Task: estimate the MACE-MPA-0 (machine-learned potential) result for NiPdSn2 [Pmn21].
Answer: G_VRH 29.01 GPa and isotropic Young's modulus in the Voigt–Reuss–Hill (VRH) scheme 78.11 GPa

Task: estimate the PET-OMat-S (machine-learned potential) result for Cu5Li3 [P3m1].
Answer: G_VRH 24.50 GPa, isotropic Young's modulus in the Voigt–Reuss–Hill (VRH) scheme 65.89 GPa, c11 117.5 GPa, c12 68.41 GPa, c13 34.01 GPa and c33 129.8 GPa

Q: What does SevenNet-0 (machine-learned potential) give for Li3O4Sb [I4/mmm]?
A: The G_VRH is 69.22 GPa, the isotropic Young's modulus in the Voigt–Reuss–Hill (VRH) scheme is 159.9 GPa, the c11 is 226.1 GPa, the c12 is 53.29 GPa, the c13 is 38.32 GPa and the c33 is 77.71 GPa.

Q: What does MACE-MPA-0 (machine-learned potential) give for Au3Co3PdZn [P4mm]?
A: The G_VRH is 56.48 GPa, the isotropic Young's modulus in the Voigt–Reuss–Hill (VRH) scheme is 150.9 GPa, the c11 is 229.8 GPa, the c12 is 98.36 GPa, the c13 is 132.4 GPa and the c33 is 195.3 GPa.

Task: estimate the PET-MAD-S 1.6 (machine-learned potential) result for Be4CdS5 [R3m].
Answer: G_VRH 47.65 GPa, isotropic Young's modulus in the Voigt–Reuss–Hill (VRH) scheme 120.0 GPa, c11 145.0 GPa, c12 49.25 GPa, c13 39.73 GPa and c33 206.7 GPa

Q: What does GGA-PBEsol give for PbSi4C5 [I-4m2]?
A: The G_VRH is 141.3 GPa, the isotropic Young's modulus in the Voigt–Reuss–Hill (VRH) scheme is 340.6 GPa, the c11 is 426.5 GPa, the c12 is 32.53 GPa and the c13 is 124.6 GPa.

Q: What does PET-OMAD-S (machine-learned potential) give for CdLi2SiTe4 [I-4]?
A: The G_VRH is 11.11 GPa, the isotropic Young's modulus in the Voigt–Reuss–Hill (VRH) scheme is 29.32 GPa, the c11 is 36.52 GPa, the c12 is 19.60 GPa, the c13 is 23.52 GPa and the c33 is 37.16 GPa.

Q: What does PET-OMat-S (machine-learned potential) give for Al2BaHfO6 [R3]?
A: The G_VRH is 84.22 GPa, the isotropic Young's modulus in the Voigt–Reuss–Hill (VRH) scheme is 210.7 GPa, the c11 is 321.8 GPa, the c12 is 101.7 GPa, the c13 is 46.79 GPa and the c33 is 255.3 GPa.

Task: estimate the PET-OMat-S (machine-learned potential) result for HfMoN4Zr2 [C2/m].
Answer: G_VRH 116.0 GPa, isotropic Young's modulus in the Voigt–Reuss–Hill (VRH) scheme 302.1 GPa, Poisson's ratio (Voigt–Reuss–Hill average) 0.302, longitudinal wave velocity of the polycrystalline aggregate 6.655 km s⁻¹, transverse wave speed c_T in a polycrystalline solid 3.546 km s⁻¹ and θ_D from the mean sound velocity 522.0 K

Q: What does rVV10 give for Sc2Se2Te [R-3m]?
A: The G_VRH is 18.13 GPa, the isotropic Young's modulus in the Voigt–Reuss–Hill (VRH) scheme is 46.40 GPa, the c11 is 86.81 GPa, the c12 is 24.95 GPa and the c13 is 15.71 GPa.

Q: What does PET-OMAD-S (machine-learned potential) give for GeSi2 [P-3m1]?
A: The G_VRH is 47.03 GPa, the isotropic Young's modulus in the Voigt–Reuss–Hill (VRH) scheme is 118.1 GPa, the c11 is 151.1 GPa, the c12 is 49.60 GPa, the c13 is 41.08 GPa and the c33 is 158.2 GPa.

Task: estimate the optB88-vdW result for CuAu-ordered AgInSe2 [P-4m2].
Answer: G_VRH 10.27 GPa, isotropic Young's modulus in the Voigt–Reuss–Hill (VRH) scheme 28.68 GPa, c11 66.63 GPa, c12 29.48 GPa, c13 41.43 GPa and c33 58.28 GPa

Q: What does GGA-PBE give for O2PbSnSr6 [Fm-3m] (lattice fixed to that of Ca6SnPbO2)?
A: The G_VRH is 56.92 GPa, the isotropic Young's modulus in the Voigt–Reuss–Hill (VRH) scheme is 142.4 GPa, the c11 is 179.5 GPa, the c12 is 53.05 GPa, the c44 is 53.06 GPa and the Poisson's ratio (Voigt–Reuss–Hill average) is 0.251.

As measured, CdTe (F-43m) has a shear modulus of 14 GPa (polycrystal, 298 K). As measured, CdTe (zincblende, F-43m) has a Young's modulus of 37 GPa.
Task: estimate the Stillinger-Weber (force field) result for wurtzite CdTe.
Answer: G_VRH 19.95 GPa, isotropic Young's modulus in the Voigt–Reuss–Hill (VRH) scheme 51.77 GPa, c11 70.60 GPa, c12 30.37 GPa, c13 26.96 GPa and c33 74.10 GPa

Q: What does MACE-MPA-0 (machine-learned potential) give for cubic O3SnTi [Pm-3m]?
A: The G_VRH is 78.67 GPa, the isotropic Young's modulus in the Voigt–Reuss–Hill (VRH) scheme is 206.9 GPa, the c11 is 298.8 GPa, the c12 is 130.3 GPa, the c44 is 75.16 GPa and the Poisson's ratio (Voigt–Reuss–Hill average) is 0.315.

Task: estimate the SevenNet-0 (machine-learned potential) result for InCu3O2 [Pmma].
Answer: G_VRH 13.04 GPa, isotropic Young's modulus in the Voigt–Reuss–Hill (VRH) scheme 36.97 GPa, Poisson's ratio (Voigt–Reuss–Hill average) 0.417, longitudinal wave velocity of the polycrystalline aggregate 3.830 km s⁻¹, transverse wave speed c_T in a polycrystalline solid 1.442 km s⁻¹ and θ_D from the mean sound velocity 198.0 K

In experiments on PbSe (Fm-3m), the shear modulus is 25.9 GPa (clausthalite), the Young's modulus is 64.8 GPa, the C11 is 123.7 GPa (rock salt, 298 K), the C12 is 19.7 GPa (rock salt, 77.4 K) and the C44 is 16 GPa (cubic).
Task: estimate the GGA-PBE result for rock salt PbSe.
Answer: G_VRH 27.45 GPa, isotropic Young's modulus in the Voigt–Reuss–Hill (VRH) scheme 68.92 GPa, c11 116.3 GPa, c12 12.28 GPa and c44 17.36 GPa

Task: estimate the MACE-MPA-0 (machine-learned potential) result for GeO4Zn3 [P4/mmm].
Answer: G_VRH 39.02 GPa, isotropic Young's modulus in the Voigt–Reuss–Hill (VRH) scheme 107.2 GPa, c11 204.4 GPa, c12 103.8 GPa, c13 116.9 GPa and c33 187.2 GPa

Task: estimate the GGA-PBEsol result for Hg3SSe2 [I-4m2].
Answer: G_VRH 14.58 GPa, isotropic Young's modulus in the Voigt–Reuss–Hill (VRH) scheme 40.13 GPa, c11 80.04 GPa, c12 33.87 GPa, c13 48.79 GPa and c33 63.82 GPa

Task: estimate the SevenNet-l3i5 (machine-learned potential) result for LaLuF6 [P2/m].
Answer: G_VRH 31.48 GPa and isotropic Young's modulus in the Voigt–Reuss–Hill (VRH) scheme 83.57 GPa

Q: What does Stillinger-Weber (force field) give for HgZnSTe [R3m]?
A: The G_VRH is 23.82 GPa, the isotropic Young's modulus in the Voigt–Reuss–Hill (VRH) scheme is 63.65 GPa, the c11 is 99.95 GPa, the c12 is 49.96 GPa, the c13 is 45.31 GPa and the c33 is 102.2 GPa.

Task: estimate the MACE-MPA-0 (machine-learned potential) result for FeMnPdPt [Cmmm].
Answer: G_VRH 63.05 GPa, isotropic Young's modulus in the Voigt–Reuss–Hill (VRH) scheme 166.8 GPa, Poisson's ratio (Voigt–Reuss–Hill average) 0.323, longitudinal wave velocity of the polycrystalline aggregate 4.529 km s⁻¹, transverse wave speed c_T in a polycrystalline solid 2.315 km s⁻¹ and θ_D from the mean sound velocity 316.3 K

Q: What does GGA-PBEsol give for Na2NbO6V [Fm-3m]?
A: The G_VRH is 96.96 GPa, the isotropic Young's modulus in the Voigt–Reuss–Hill (VRH) scheme is 249.5 GPa, the c11 is 356.8 GPa, the c12 is 114.1 GPa and the c44 is 83.42 GPa.

Task: estimate the PET-OMat-S (machine-learned potential) result for Cs2BaSnI6 [P4/m].
Answer: G_VRH 4.70 GPa, isotropic Young's modulus in the Voigt–Reuss–Hill (VRH) scheme 12.54 GPa, c11 16.06 GPa, c12 11.32 GPa, c13 7.05 GPa and c33 32.27 GPa